Simulation summary

A neutral V_O center in triclinic K6Fe6SnSi17O48 [P1, #1] (O-rich conditions) was studied in r²SCAN+U, where its formation enthalpy equals 2.60 eV.
tetragonal Y2ZnF8 [I-4, #82] was studied in r²SCAN, where its formation energy from the elements equals -3.89 eV/atom.
Within r²SCANh, orthorhombic Zr3O3N2 [Cmcm, #63] is found to have a calculated minimum direct band gap of 4.15 eV, a calculated band gap with SOC of 4.01 eV, a ρ of 5.09 g/cc and an E_hull (compound itself excluded from the hull) of 7 meV/atom.
Li7Pt2Ag9Sn6 [P3m1] was studied in r²SCAN, where its formation energy from the elements equals -0.31 eV/atom.
orthorhombic CaHf3N5 [Cmcm, #63] was studied in r²SCAN (remark: the magnetic order is undecided), where its max. atomic moment equals 0.38 μ_B, its magnetisation μ_0M equals 0.09 T, its abs((N_↑ − N_↓)/(N_↑ + N_↓)) at E_F equals 29 % and its E(lowest non-FM order) − E(FM) equals 3 meV per magnetic atom.
Zr13Te18 [P-31m] was studied in r²SCAN+D3, where its cell volume per atom equals 27.2 A^3/atom.
monoclinic sodium disilicate [P2/c, #13] was studied in r²SCAN, where its ρ equals 2.38 g/cc, its E_hull (compound itself excluded from the hull) equals 15 meV/atom and its E_coh per atom equals 5.57 eV/atom. When Na2Si2O5 (natrosilite (β), P21/c) is measured, the density is 2.48 g/cm³ (measured specific gravity).
Within HSE, orthorhombic NaAgGeF6 [Pnn2, #34] is found to have a calculated E_gap of 5.00 eV.
Within r²SCAN, ε-FeSi-type nickel monosilicide is found to have a net magnetization of 0.00 μ_B/atom.
cubic Cd2Hf3S8(100) [P4332, #212] (slab: large) was studied in r²SCAN+rVV10, where its adsorption energy of CO calculated with this run's functional equals -0.79 eV.
trigonal Ti2Pt2N [P-3m1, #164] was studied in r²SCAN, where its formation energy from the elements equals -1.22 eV/atom.
orthorhombic NaPtGa2(201) [Pnma, #62] was studied in r²SCAN+rVV10, where its specific surface energy equals 0.91 J m-2.
A He_i center in monoclinic zirconium pyroarsenate [P21/c, #14] was studied in r²SCAN, where its net cell magnetic moment change ΔM for one added He atom equals 0.00 μ_B.
Y2AlSi [P21/m] was studied in r²SCAN, where its formation energy from the elements equals -0.73 eV/atom.
Within r²SCAN, monoclinic Ca2CdO3 [C2/c, #15] is found to have a net magnetization of 0.00 μ_B/atom.
monoclinic ThCN [C2/m, #12] was studied in r²SCAN, where its modulus of elasticity in shear equals 37 GPa and its modulus of elasticity in tension equals 99 GPa.